| Compound | System | Method | Remark | Initial-state O 1s binding energy relative to the average for oxygen in the defect-free film [eV] | Initial-state O 1s core-level binding energy shift relative to the same atom in the defect-free structure [eV] |
|---|---|---|---|---|---|
| amorphous Ga-Zn mixed oxide with a molar Ga-to-Zn ratio of 1:2 | O atom (bonded to 4 Zn; 2.96 Å from the defect) at an O vacancy holding one H (charge +1; as H on metal; the missing O was bonded to 1 Ga and 2 Zn; nearest metals Ga at 1.7 Å, Zn at 2.0 Å, Zn at 2.1 Å, Ga at 3.0 Å and Zn at 3.4 Å) | DFT (r2SCAN) | not checked against measurements; a learned potential made the glass; without the cell's charged background, about 0.2 eV higher per unit of positive charge; with the core hole its sign may differ | 0.27 | 0.19 |
| non-crystalline In–Ga–Zn oxide with [In]:[Ga]:[Zn] = 1:2:1 | O atom (bonded to 2 In and 2 Zn; 2.84 Å from the defect) at interstitial H (charge +1; as a hydroxyl; nearest metals Zn at 2.3 Å, In at 2.4 Å, Ga at 2.6 Å, In at 2.6 Å and Ga at 2.8 Å) | DFT (r2SCAN) | not checked against measurements; a learned potential made the glass; without the cell's charged background, about 0.2 eV higher per unit of positive charge; with the core hole its sign may differ | 0.18 | 0.27 |
| a-InGaZnO4 model prepared by cooling at 270 K/ps | O atom (bonded to 2 In and 2 Zn; 3.59 Å from the defect) at an O vacancy with one H 4.6 Å away (charge +1; as H on metal; the missing O was bonded to 1 In and 3 Zn; the metals nearest to the vacant site are Zn at 1.9 Å, Zn at 2.3 Å, In at 2.6 Å, Zn at 2.9 Å and Ga at 3.2 Å) | DFT (r2SCAN) | not checked against measurements; a learned potential made the glass; includes a lasting rearrangement of the glass; without the cell's charged background, about 0.2 eV higher per unit of positive charge; with the core hole its sign may differ | -0.11 | -0.12 |
| amorphous In-Ga-Zn oxide (In:Ga:Zn = 5:1:3) | O atom (bonded to 3 In and 1 Zn; to 3 In without the defect; 2.96 Å from the defect) at an O vacancy holding one H (charge -1; as H on metal; the missing O was bonded to 2 In and 2 Zn; nearest metals In at 1.7 Å, In at 2.0 Å, Zn at 2.3 Å, Zn at 2.9 Å and Ga at 3.6 Å) | DFT (r2SCAN) | not checked against measurements; a learned potential made the glass; it may ionize in a larger cell; metals trap two of the electrons, and in HSE06 such forms are almost never as stable as charge +1; without the cell's charged background, about 0.2 eV higher per unit of positive charge; with the core hole its sign may differ | 0.27 | 0.50 |
| non-crystalline In–Ga–Zn oxide with [In]:[Ga]:[Zn] = 5:1:6 | O atom (bonded to 1 In, 1 Ga and 1 Zn; to 2 In, 1 Ga and 1 Zn without the defect; 3.28 Å from the defect) at an O vacancy with one H 3.3 Å away (charge -1; as H on metal; the missing O was bonded to 2 In and 2 Zn; the metals nearest to the vacant site are In at 1.6 Å, Zn at 1.8 Å, Zn at 2.0 Å, Zn at 2.3 Å and Zn at 3.6 Å) | DFT (r2SCAN) | not checked against measurements; a learned potential made the glass; it may ionize in a larger cell; metals trap two of the electrons, and in HSE06 such forms are almost never as stable as charge +1; without the cell's charged background, about 0.2 eV higher per unit of positive charge; with the core hole its sign may differ | -0.38 | -0.49 |
| non-crystalline In–Ga–Zn oxide with [In]:[Ga]:[Zn] = 3:1:2 | O atom (of a hydroxyl; neighbours In at 2.25 Å (which has 5 O), In at 2.27 Å (5 O), In at 2.51 Å (7 O); H at 0.979 Å; 0.98 Å from the defect) at interstitial H (charge +1; as a hydroxyl; nearest metals Zn at 2.5 Å, In at 2.5 Å, In at 2.8 Å, In at 2.9 Å and Ga at 2.9 Å) | DFT (r2SCAN) | not checked against measurements; a learned potential made the glass; without the cell's charged background, about 0.2 eV higher per unit of positive charge; with the core hole its sign may differ | 0.95 | 1.15 |
| amorphous Ga-Zn mixed oxide with a molar Ga-to-Zn ratio of 1:5 | O atom (bonded to 1 Ga and 2 Zn; 1.68 Å from the defect) at interstitial H (charge +1; as a hydroxyl; nearest metals Zn at 2.3 Å, Zn at 2.3 Å, Zn at 2.4 Å, Zn at 2.6 Å and Zn at 2.9 Å) | DFT (r2SCAN) | not checked against measurements; a learned potential made the glass; without the cell's charged background, about 0.2 eV higher per unit of positive charge; with the core hole its sign may differ | 0.09 | 0.72 |
| amorphous form of Ga2O3 | O atom (bonded to 3 Ga; 3.39 Å from the defect) at interstitial H (charge -1; as a hydroxyl; nearest metals Ga at 2.4 Å, Ga at 2.5 Å, Ga at 2.7 Å, Ga at 2.7 Å and Ga at 2.8 Å) | DFT (r2SCAN) | not checked against measurements; a learned potential made the glass; metals trap two of the electrons; without the cell's charged background, about 0.2 eV higher per unit of positive charge; with the core hole its sign may differ | -0.13 | 0.04 |
| amorphous In-Ga mixed oxide with a molar In-to-Ga ratio of 1:2 | O atom (bonded to 2 In and 2 Ga; to 1 In and 2 Ga without the defect; 2.49 Å from the defect) at an O vacancy holding one H (charge -1; as H on metal; the missing O was bonded to 2 In and 1 Ga; nearest metals In at 1.9 Å, In at 1.9 Å, Ga at 1.9 Å, In at 3.3 Å and Ga at 3.5 Å) | DFT (r2SCAN) | not checked against measurements; a learned potential made the glass; metals trap two of the electrons, and in HSE06 such forms are almost never as stable as charge +1; without the cell's charged background, about 0.2 eV higher per unit of positive charge; with the core hole its sign may differ | -0.47 | 0.20 |
| amorphous Ga-Zn oxide (Ga:Zn = 1:1) | O atom (bonded to 2 Ga and 2 Zn; to 2 Ga and 1 Zn without the defect; 3.11 Å from the defect) at interstitial H (charge +1; as a hydroxyl; nearest metals Zn at 2.2 Å, Zn at 2.5 Å, Ga at 2.7 Å, Zn at 2.7 Å and Ga at 2.8 Å) | DFT (r2SCAN) | not checked against measurements; a learned potential made the glass; includes a lasting rearrangement of the glass; without the cell's charged background, about 0.2 eV higher per unit of positive charge; with the core hole its sign may differ | -0.42 | -0.10 |
| non-crystalline In–Ga–Zn oxide with [In]:[Ga]:[Zn] = 1:1:4 | O atom (bonded to 1 In, 1 Ga and 1 Zn; 3.72 Å from the defect) at an O vacancy with one H 3.4 Å away (charge -1; as H on metal; the missing O was bonded to 1 Ga and 2 Zn; the metals nearest to the vacant site are Zn at 1.6 Å, Zn at 1.7 Å, Zn at 2.1 Å, Zn at 2.2 Å and Zn at 3.3 Å) | DFT (r2SCAN) | not checked against measurements; a learned potential made the glass; it may ionize in a larger cell; metals trap two of the electrons, and in HSE06 such forms are almost never as stable as charge +1; includes a lasting rearrangement of the glass; without the cell's charged background, about 0.2 eV higher per unit of positive charge; with the core hole its sign may differ | -0.16 | 0.05 |
| non-crystalline In–Ga–Zn oxide with [In]:[Ga]:[Zn] = 2:1:3 | O atom (bonded to 3 In and 1 Zn; 3.27 Å from the defect) at interstitial H (charge +1; as a hydroxyl; nearest metals In at 2.6 Å, Ga at 2.6 Å, In at 2.7 Å, In at 3.1 Å and In at 3.2 Å) | DFT (r2SCAN) | not checked against measurements; a learned potential made the glass; includes a lasting rearrangement of the glass; without the cell's charged background, about 0.2 eV higher per unit of positive charge; with the core hole its sign may differ | -0.09 | 0.23 |
| non-crystalline In–Ga–Zn oxide with [In]:[Ga]:[Zn] = 1:3:2 | O atom (bonded to 2 Ga and 1 Zn; 3.36 Å from the defect) at interstitial H (charge +1; as a hydroxyl; nearest metals Ga at 2.3 Å, Zn at 2.4 Å, Zn at 2.5 Å, Zn at 2.7 Å and Ga at 2.9 Å) | DFT (r2SCAN) | not checked against measurements; a learned potential made the glass; includes a lasting rearrangement of the glass; without the cell's charged background, about 0.2 eV higher per unit of positive charge; with the core hole its sign may differ | 0.04 | -0.09 |
| amorphous In-Ga mixed oxide with a molar In-to-Ga ratio of 2:1 | O atom (bonded to 3 In and 1 Ga; 2.90 Å from the defect) at an O vacancy holding one H (charge -1; as H on metal; the missing O was bonded to 2 In and 2 Ga; nearest metals In at 1.9 Å, Ga at 2.1 Å, In at 2.2 Å, Ga at 2.3 Å and Ga at 3.4 Å) | DFT (r2SCAN) | not checked against measurements; a learned potential made the glass; it may ionize in a larger cell; metals trap two of the electrons, and in HSE06 such forms are almost never as stable as charge +1; includes a lasting rearrangement of the glass; without the cell's charged background, about 0.2 eV higher per unit of positive charge; with the core hole its sign may differ | 0.14 | 0.07 |
| amorphous In-Zn mixed oxide with a molar In-to-Zn ratio of 2:1 | O atom (bonded to 4 In; 2.88 Å from the defect) at an O vacancy holding one H (charge +1; as H on metal; the missing O was bonded to 3 In; nearest metals In at 2.0 Å, In at 2.3 Å, In at 2.4 Å, In at 3.1 Å and In at 3.2 Å) | DFT (r2SCAN) | not checked against measurements; a learned potential made the glass; the structure isn't a minimum in HSE06; without the cell's charged background, about 0.2 eV higher per unit of positive charge; with the core hole its sign may differ | 0.16 | 0.02 |
| amorphous In2O3 | O atom (bonded to 4 In; 3.43 Å from the defect) at interstitial H (charge +1; as a hydroxyl; nearest metals In at 2.5 Å, In at 2.6 Å, In at 2.6 Å, In at 3.0 Å and In at 3.4 Å) | DFT (r2SCAN) | not checked against measurements; a learned potential made the glass; without the cell's charged background, about 0.2 eV higher per unit of positive charge; with the core hole its sign may differ | 0.95 | 0.13 |